SevenNet-0 (machine-learned potential) gives In₃GaP₄ (space group P4̄3m, cubic) (same cell size and shape as In₃GaAs₄) a min. optical phonon freq. at Γ (imag. as negative) of 81.39 cm-1.